First-principles data

Q: What does r²SCAN give for Ac1 As2 Cl1 O6 (C2/c)?
A: The main component V_zz of the EFG tensor at Ac is -31.9 ×10²¹ V/m², the electric field gradient asymmetry η at the actinium nucleus is 0.32, the main component V_zz of the EFG tensor at As is -17.0 ×10²¹ V/m², the electric field gradient asymmetry η at the arsenic nucleus is 0.55, the size of the As NMR quadrupolar coupling C_Q is 128 MHz and the highest As NQR frequency is 66.9 MHz.